Calculated properties

PET-OMat-S (machine-learned potential) predicts that tetragonal AuHg$_2$AlSe$_4$ (#121) has an E$_f$ of -0.3 eV per atom.

RPA@r2SCAN predicts that cubic PdAuAl$_2$ (#225) has an E$_f$ of -0.6 eV per atom.